| Crystal | Symmetry | Theory | Volume [Å³ per atom] |
|---|---|---|---|
| Mg₃CdO₄ | Cm, #8 | PW91 | 13.5 |